Nowotny–Juza LiZnAs, elements: As and Zn
functional: r2SCAN+rVV10
energy of the cheapest swap of As and Zn: 4.29 eV